DFT results

compound, symmetry, case, functional, result
C8H6S2, No. 14, "under uniaxial strain of +1.5% in the [001] direction, other dimensions fixed", rVV10, computed minimum direct energy gap 2.522 eV
Al4In2Sb3As3, No. 156, -, LDA, average volume per atom 26.8 Å³ per atom